Relaxed structures from a DFT study of In on Hf's site next to Zr on Hf's site in HfO2 (P21/c)

They can include metastable forms, forms that only their symmetry keeps from distorting, and reference structures, such as a clean host or a free molecule. Many lattices were held, and may come from another functional. Learned potentials proposed many of the starting structures, and made any amorphous part.

A supercell with the defect (46 Hf, 1 In, 96 O and 1 Zr atoms, charge -1), relaxed in r2SCAN:
144
Lattice="-4.2489 10.3633 -5.2169 4.2489 10.3633 5.2169 11.0918 -5.1816 -5.2374" pbc="T T T"
In 7.751 5.348 -8.92
O 6.117 6.533 -7.919
O 6.61 3.792 -7.714
O 6.67 9.033 -7.734
O 8.48 0.871 -7.042
O 3.354 6.04 -7.025
O 8.511 6.066 -6.958
O 8.477 11.241 -7.036
Hf 5.096 4.972 -6.761
Hf 5.091 10.138 -6.758
Hf 7.299 2.369 -6.322
Hf 7.306 7.543 -6.326
Hf 2.191 7.551 -6.313
O 9.006 -1.706 -6.038
O 9.021 3.449 -6.034
O 3.91 3.46 -6.034
O -1.201 8.637 -6.032
O 3.911 8.636 -6.036
O 9.023 8.654 -6.036
O 10.787 -3.875 -5.418
O 10.845 1.263 -5.35
O 5.734 1.255 -5.344
O 0.631 6.423 -5.341
O 5.731 6.435 -5.328
O 10.856 6.446 -5.338
O 0.634 11.602 -5.342
O 5.729 11.62 -5.346
O 10.843 11.615 -5.35
O 6.226 3.927 -5.113
O 1.118 9.097 -5.113
O 6.22 9.112 -5.12
O 8.046 1.717 -4.417
O 2.935 6.905 -4.414
O 8.033 6.925 -4.399
O -2.191 12.137 -4.441
O 2.934 12.084 -4.418
O 8.042 12.084 -4.428
Hf 9.789 -2.399 -4.147
Hf 4.658 2.809 -4.144
Hf 9.764 2.808 -4.149
Hf -0.45 7.984 -4.13
Hf 4.659 7.988 -4.142
Hf 9.765 7.989 -4.147
Zr -0.488 13.16 -4.133
Hf 4.652 13.168 -4.144
Hf 9.765 13.176 -4.15
Hf 6.878 0.209 -3.704
Hf 11.978 0.222 -3.717
Hf 1.759 5.394 -3.7
Hf 6.869 5.401 -3.708
Hf 11.982 5.402 -3.714
Hf 1.756 10.571 -3.698
Hf 6.871 10.579 -3.713
Hf 11.984 10.58 -3.719
Hf 6.87 15.763 -3.708
O 8.594 -0.879 -3.427
O 3.482 4.316 -3.429
O 8.59 4.317 -3.432
O -1.548 9.47 -3.389
O 3.487 9.499 -3.428
O 8.59 9.498 -3.429
O 3.474 14.675 -3.428
O 8.576 14.673 -3.432
O 5.305 1.332 -2.733
O 10.41 1.334 -2.738
O 0.19 6.511 -2.722
O 5.301 6.518 -2.725
O 10.405 6.514 -2.736
O 0.207 11.69 -2.708
O 5.306 11.698 -2.736
O 10.409 11.673 -2.745
O 5.295 16.88 -2.733
O 5.792 -1.339 -2.506
O 0.674 3.849 -2.504
O 5.793 3.845 -2.508
O 10.899 3.847 -2.515
O 0.728 9.023 -2.488
O 5.796 9.027 -2.508
O 10.902 9.022 -2.514
O 0.682 14.222 -2.484
O 5.785 14.209 -2.508
O 2.506 0.865 -1.816
O 7.616 0.862 -1.81
O 7.608 6.042 -1.804
O 2.506 6.053 -1.808
O 12.716 6.053 -1.827
O 2.517 11.241 -1.808
O 7.615 11.23 -1.813
O 2.502 16.415 -1.809
Hf 4.22 -0.222 -1.529
Hf -0.894 4.962 -1.519
Hf 4.227 4.964 -1.528
Hf 9.334 4.966 -1.536
Hf -0.889 10.143 -1.515
Hf 4.226 10.148 -1.533
Hf 9.337 10.147 -1.539
Hf -0.894 15.334 -1.518
Hf 4.219 15.329 -1.532
Hf 1.319 2.364 -1.089
Hf 6.436 2.37 -1.095
Hf 11.548 2.377 -1.104
Hf 1.33 7.556 -1.09
Hf 6.436 7.554 -1.095
Hf 11.553 7.558 -1.099
Hf 1.326 12.738 -1.088
Hf 6.444 12.741 -1.099
Hf 1.318 17.931 -1.087
O 3.044 3.47 -0.837
O 8.16 3.454 -0.824
O 13.248 3.473 -0.826
O 3.054 8.642 -0.812
O 8.157 8.637 -0.822
O 3.047 13.825 -0.811
O 4.865 6.439 -0.114
O 9.976 6.439 -0.127
O 4.876 11.619 -0.128
O 0.242 3.941 0.107
O 5.37 3.93 0.096
O 10.466 3.928 0.098
O 0.245 9.108 0.116
O 5.364 9.106 0.101
O 10.467 9.108 0.099
O 0.25 14.288 0.116
O 5.363 14.282 0.106
O 0.21 19.445 0.069
O 2.068 6.911 0.808
O 7.18 6.903 0.799
O 12.286 6.908 0.794
O 2.078 12.081 0.802
O 7.188 12.084 0.795
O 2.07 17.262 0.799
Hf 3.79 7.994 1.085
Hf 8.902 7.987 1.074
Hf 3.794 13.171 1.082
Hf 5.999 5.396 1.519
Hf 6.009 10.579 1.51
O 2.618 4.346 1.8
O 2.609 9.496 1.797
O 7.73 9.492 1.789
O 2.61 14.67 1.802
O 4.436 6.524 2.496
O 4.444 11.692 2.47
O 4.93 9.034 2.704
Hf 3.356 10.156 3.697
